According to DD-PBE0 on HSE06 geometries, a defect pair of Si substituting for Al and Ga substituting for Al in α-aluminum(III) oxide (charge 0, spin 1/2, about C3 symmetry, nucleus: Ga with 3 O at 1.96 Å, part of the defect and with the most spin) (remark: this charge is never the stable one; the isotropic part lacks core polarization) has a gallium-69 contact hyperfine constant of 9267 MHz and a b(⁶⁹Ga) (axial hf term, A∥ = a + 2b) of 7.41 MHz.
At the LAK on r2SCAN geometries level, an O atom (neighbours Ga at 1.79 Å (which has 3 O), Ga at 1.82 Å (4 O), Zn at 2.08 Å (5 O); 3.11 Å from the defect) at an O vacancy with one H 2.2 Å away (charge 0; as H on metal; the missing O was bonded to 2 Ga and 1 Zn; the metals nearest to the vacant site are Ga at 1.8 Å, Ga at 2.0 Å, Zn at 2.4 Å, Ga at 3.1 Å and Ga at 3.1 Å) in amorphous Ga-Zn oxide (Ga:Zn = 5:1) (remark: a learned potential made the glass; this form is never the stable one in HSE06) shows a l = 0 component of the spin population in the atom's PAW augmentation sphere of 0.002 electrons and a p contribution to the atom's net spin in its projector augmented-wave (PAW) sphere of 0.063 electrons.
At the CCSD(T)//ωB97X-D3(BJ) level, the electron-induced dipolar dissociation of gaseous TaF5(OH2) into F⁻ and TaF4(OH2)⁺ (remark: not checked against measurements) shows a 0 K thermochemical limit for the reaction of 9.56 eV.
At the r2SCAN with half a core hole level, an O atom (neighbours Ga at 1.86 Å (which has 4 O), Ga at 1.91 Å (4 O), In at 2.10 Å (5 O); 1.48 Å from the defect) at an O vacancy (charge +2; the missing O was bonded to 1 In and 2 Ga; nearest metals Ga at 1.9 Å, In at 2.0 Å, Ga at 2.2 Å, In at 2.9 Å and Ga at 3.6 Å) in amorphous In-Ga-Zn oxide (In:Ga:Zn = 2:3:1) (remark: such values missed their lab check; a learned potential made the glass; includes a lasting rearrangement of the glass) shows a ΔE_onset (O K-edge XAS, relative to the same atom without the defect) of 0.51 eV and an O K-edge XAS centroid shift vs. the same atom in the defect-free structure of 0.39 eV.
At the DFT (r2SCAN) level, an O atom (bonded to 4 In; 3.09 Å from the defect) at an O vacancy (charge +2; the missing O was bonded to 3 In and 1 Zn; nearest metals In at 2.3 Å, In at 2.3 Å, In at 2.6 Å, Zn at 2.7 Å and In at 3.3 Å) in amorphous In-Zn mixed oxide with a molar In-to-Zn ratio of 2:1 (remark: not checked against measurements; a learned potential made the glass; includes a lasting rearrangement of the glass; without the cell's charged background, about 0.2 eV higher per unit of positive charge; with the core hole its sign may differ) shows a ΔE_B(O 1s, initial state) with respect to the pristine-film O average of 0.44 eV and an O 1s binding energy shift in the initial-state approximation, relative to the same atom without the defect of 0.17 eV.
According to HSE06 on r2SCAN geometries, an In atom (bonded to 6 O at 2.08 to 2.65 Å) in amorphous indium gallium zinc oxide with an atomic ratio of In:Ga:Zn = 3:2:1 (defect-free, quenched sample 6) (remark: such values missed their lab check, which had only other elements; a learned potential made the glass; the sign means little, as η is near 1) has a ¹¹⁵In NMR quadrupolar coupling parameter C_Q of 145 MHz.
According to DD-PBE0 + transition-state theory with r2SCAN prefactors, interstitial H in amorphous In-Ga-Zn-O with an In:Ga:Zn atomic ratio of 4:1:1 (174-atom sample no. 1) (remark: a learned potential made the glass; the activation energy is too high, to judge by measurements) has a log₁₀(D / cm² s⁻¹) in charge state +1 at 100 °C of -21.9 and a log₁₀(D / cm² s⁻¹) in charge state +1 at 200 °C of -17.4.
At the r2SCAN+rVV10 level, layered hexagonal AlN co-doped with 16.7 cat% Ca and 16.7 cat% Zr, held flat (clamped to the wurtzite phase's (0001) plane at +3% biaxial strain, one quasi-random Al32Ca8Zr8N48 cell) shows a crystal volume per cation-sublattice site of 22.67 Å3, a lattice parameter ratio c/a of 1.327 and a mean in-plane stress (tensile positive) of -8.0 GPa.
At the PBEsol on HSE06 geometries level, Ti substituting for Hf in ferroelectric orthorhombic hafnium(IV) oxide (charge -2, spin 1, about C1 symmetry, nucleus: Hf with 7 O at 2.06 to 2.28 Å, 3.51 Å from the atom with the most spin) (remark: the electron may be partly the host's own) shows a site spin magnetisation (Voronoi-cell integration) of 0.007 electrons.
At the r2SCAN+rVV10//rev-vdW-DF2 level, *Al(CH2CHCH2)(CH3)2 → *Al(CH2CHCH2)(CH3) + *CH3 on the Al-terminated (100) facet of NiAl (remark: the same calculation in rev-vdW-DF2 missed its lab check) shows a forward barrier E_a,fwd, referenced to the adsorbed reactant of 0.25 eV and an E_TS − E(gas-phase reactant) of -2.55 eV.
According to DD-PBE0 on HSE06 geometries, a defect pair of Sn substituting for In and N substituting for O in bixbyite diindium trioxide (Ia-3) (charge +1, spin 1/2, on the In site with 6 O at a mean 2.18 Å, about C1 symmetry, nucleus: O with 4 In at 2.10 to 2.24 Å, 2.92 Å from the atom with the most spin) has an isotropic hyperfine parameter a for ¹⁷O of -5.35 MHz, an anisotropic ¹⁷O hyperfine coupling constant b (A∥ = a + 2b) of -6.61 MHz, a quadrupolar coupling constant χ of oxygen-17 of -2.34 MHz and a site spin magnetisation (Voronoi-cell integration) of 0.034 electrons.
At the harmonic transition-state theory on rev-vdW-DF2 level, the splitting of surface-bound (CH3)2NNH2 into surface-bound CH3N(CH2)NH2 and H on the ruthenium (0001) surface already carrying 1.9 cyclopentadienyl ligands per square nanometer (1.59 nm² cell) (remark: this method missed its lab check on clean surfaces' barriers; may be too fast, as any rise to the separated fragments isn't counted) shows a lg(k_fwd/s⁻¹) at 200 °C of 6.9, a lg(k_fwd/s⁻¹) at 300 °C of 7.9 and a lg(k_fwd/s⁻¹) at 400 °C of 8.6.
According to transition-state theory on PBEsol, a single O adatom on Ir(110) (remark: the same calculation in r2SCAN+rVV10 missed its lab check on barriers) has an adatom hop rate per path along the easy diffusion direction at 25 °C of 0.022 s⁻¹, an adatom hop rate per path along the easy diffusion direction at 100 °C of 22 s⁻¹, an adatom hop rate per path along the easy diffusion direction at 250 °C of 56000 s⁻¹ and an adatom hop rate per path along the easy diffusion direction at 400 °C of 4.4e+06 s⁻¹.
According to DFT-PBEsol, ordered Nb-for-Mo substitution (1 per 16 Mo sites) in molybdenum (Mo) (Im-3m) (neutral Mo15Nb cell of symmetry Pm-3m, in tension along [100], other stresses relaxed) (remark: not checked against measurements; earlier instabilities weren't tested; too small to tell from the k-mesh's error) has an ideal tensile strength change (σ_alloy − σ_host)/σ_host of -0.6 %.
According to rev-vdW-DF2, an ordered monolayer of the phosphonic acid C4H11O3P (R-PO(OH)2 → RPO3H* + ½ H2, R = butyl) on unmodified niobium (110) (5.21 molecules per nm², 2 per cell) (remark: this kind of calculation missed its lab check; such tilts were far too large) has an average angle between the molecular tails and the surface normal of 19.5 degrees.
According to r2SCAN+rVV10, a 2-atom Nb cluster on graphene (lowest flat-lying form) has a smallest Nb-Nb separation within the cluster of 2.14 angstrom, a nearest-neighbour distance to surface C of 2.35 angstrom, a net atomic charge summed over the cluster, Bader method of 0.96 e, a m_s of the cluster (Hirshfeld, net) of 0.9 Bohr magnetons and an adhesion energy from a single-point free-cluster reference at the supported geometry (positive if bound) of 1.53 eV.
According to rev-vdW-DF2//r2SCAN+rVV10, the reaction O(surface) + 2 HF(g) → 2 F(surface) + H2O(g) on initially bare anatase TiO2(001), after replacing 10.9 O per nm² by 2 F each (1.28 nm² cell) (remark: not checked against measurements; a rebuilt layer, which a real surface needn't reach; the starting surface has a lower form) has a coverage-averaged reaction energy, 0 → this coverage of -1.32 eV and a mean reaction energy between 7.0 nm⁻² and this coverage of -0.67 eV.
At the ωB97X-D3(BJ) level, the reactant complex of the gas-phase protolysis Mo(OH)2F4 + H2O → Mo(OH)3F3 + HF (singlet) shows a Mo–F distance (bond broken in the reaction) of 1.90 angstrom, a Mayer bond order of the Mo–F bond broken in the reaction of 0.77, a H–O distance (bond broken in the reaction) of 0.97 angstrom, a Mayer bond order of the H–O bond broken in the reaction of 0.96, a Mo–O distance (bond formed in the reaction) of 3.70 angstrom and a Mayer bond order of the new Mo–O bond made by the reaction of 0.02.
At the ωB97M-V/C-PCM//B3LYP-D4 level, the Si–N bond-breaking reaction between HF and SiF3-NHSiH3 (silicon nitride in the cluster approximation) under aqueous conditions (4 further explicit waters, etchant at 1 mol/L, associative path) (remark: this method missed its lab check) shows a Gibbs energy ΔG at 25 °C of the third intermediate (an adduct) referenced to infinitely separated reactants of -49.9 kJ mol⁻¹, a ΔG(TS4) vs. separated reactants (Si-N breaks, H transfer, 25 °C) of 2.3 kJ mol⁻¹ and a ΔG(separated reactants → product complex) at 25 °C of -58.0 kJ mol⁻¹.
According to DD-PBE0 on HSE06 geometries, a defect pair of a B vacancy defect and C substituting for B in h-boron nitride (P6_3/mmc) (at the measured lattice, charge 0, spin 1, about Cs symmetry) (remark: not fully relaxed) has a sum of B atomic spin populations of 0.03 electrons, a sum of C atomic spin populations of -0.01 electrons and a sum of N atomic spin populations of 1.97 electrons.
According to HSE06 ΔSCF on r2SCAN+rVV10 geometries, a C atom (in C7H9Mn; bonded to 3 C and Mn) of the adsorbed product of the step O-H* + Mn(EtCp)2 → O-Mn(EtCp)* + EtCpH on hydroxylated α-cristobalite SiO2(101) (single silanols, 4.9 OH/nm²) (coverage 0.61 per nm²) (remark: its lab check passed, but had no case like this; the product may have lower forms) has a binding energy E_b of the carbon 1s level with respect to the vacuum level of the surface without adsorbates (calibrated to one measured line) of 289.60 eV.
At the RPBE//rev-vdW-DF2 level, the dissociation step *CH2CH → *CH2 + *CH on the (100) facet of Rh shows a forward barrier E_a,fwd, referenced to the adsorbed reactant of 1.05 eV.
According to PBEsol on r2SCAN+rVV10 geometries, a short-circuited RuAl/PbTiO3/RuAl (001) heterostructure with Ru-terminated RuAl and with PbTiO3 in the tetragonal P4mm phase (16 cation planes thick, ending in TiO2 below and PbO above, CsCl-type RuAl strained to fit the film, abrupt single-domain model, polarized away from the top interface) (remark: the same calculation in HSE06 missed its lab check; the electrode is strained by up to 8.0%; carriers spilled into the film in r2SCAN+rVV10, so barriers and fields reflect a pinned band edge, not the interface) has an n-type SBH (polarization away from the interface) of 0.28 eV, an electron SBH at the interface on the head side of the polarization vector of -0.24 eV, a hole Schottky barrier height with polarization pointing away from the interface of 1.39 eV and a φ_Bp at the interface where P points from the film into the electrode of 1.91 eV.
At the DFT-PBEsol level, an anatase TiO2 supercell of 16 formula units with 3 Sb and 1 Li substituting for Ti (lowest arrangement found, stress-free, space group C2, the ideal anatase cell's axes a ≤ b) (remark: the same calculation in PBEsol on the r2SCAN+rVV10 structure missed its lab check) shows an a-axis high-frequency permittivity ε_∞ of 5.77, an ε_∞ (E ∥ b) of 5.77 and an optical dielectric constant along the c axis of 5.55.